Simulation summary

benzotriazole adsorbed on hydroxylated anatase TiO2(001), with 4.7 terminal OH per nm², intact molecule, surface coverage 0.78 nm^-2 by r²SCAN+rVV10 (remark: the real surface's reconstruction is left out) → shortest bond from adsorbate N to surface Ti 2.35 Å, largest change in N-N bond length on adsorption -0.016 Å
Mo(NtBu)2(NMe2)2 adsorbed on bare TiN(100), coverage 0.56 per nm², intact by rev-vdW-DF2 → shortest bond from adsorbate N to surface Ti 1.97 Å